DFT results

crystal & symmetry & case & theory & remark & result \\
\hline
t-LaVO4 & - & under biaxial strain of +2.25% in the (001) plane & CHGNet 0.3.0 (machine-learned potential) & - & energy difference ΔE with respect to the unstrained lattice 5.380 meV per atom; mean biaxial stress (tension positive) 2.439 GPa \\
Au2HgSiS3Se & No. 8 & with the lattice vectors of Ag2HgSiS3Se & DFT-PBEsol & - & bulk modulus B0 35 GPa \\
RePd5Pb & No. 123 & - & PET-OMat-S (machine-learned potential) & - & formation energy per atom 0.05 eV atom⁻¹ \\
Au6Si & No. 123 & - & BEEF-vdW & - & bulk modulus B0 111 GPa \\
Hf2CoNiSi2Ge2 & No. 6 & Pm ordering, 50% unlike pairs & DFT-r2SCAN & - & electronic density of states near the Fermi level (within about 0.4 eV) 0.359 states/eV per atom; relative energy taking the Pm atomic ordering with 75% unlike-species pairs as zero 3.487 meV per atom \\
LaNiCu2 & R3m & - & PET-OMat-S (machine-learned potential) & - & lowest optical-branch frequency at the BZ center (negative for an imaginary mode) 72.99 1/cm \\
ordered Sn0.2Ge0.8Se & No. 71 & -1% uniaxial strain parallel to [001] & DFT-r2SCAN & - & atomic volume 23.1 A^3/atom \\
B2Sc3N4P & No. 119 & - & PET-OMAD-S (machine-learned potential) & - & formation energy per atom -1.02 eV atom⁻¹ \\
Ni6PtGe4 & No. 156 & - & PET-OMat-S (machine-learned potential) & - & formation energy per atom -0.23 eV atom⁻¹ \\
MnFeSn & Pnma & - & DFT-r2SCAN & doubtful & polycrystalline shear modulus in the Voigt-Reuss-Hill approximation 53.12 GPa; VRH-averaged elastic modulus E 134.8 GPa; VRH Poisson's ratio 0.269; longitudinal acoustic velocity (polycrystalline average) 4.613 km s⁻¹; transverse acoustic velocity vT in polycrystalline form 2.594 km s⁻¹; Debye temperature ΘD from the average sound velocity 340.4 K \\
Ru2CoAl4 & No. 123 & - & DFT-PBEsol & - & formation energy per atom -0.52 eV atom⁻¹ \\
La2CuAu3Sn4 & P-4m2 & -1.6% biaxial strain in the (110) plane & DFT-PBEsol & - & electronic density of states near the Fermi level (within about 0.2 eV) 0.384 states/eV per atom; energy difference ΔE with respect to the unstrained lattice 5.423 meV per atom; mean biaxial stress (tension positive) -2.247 GPa \\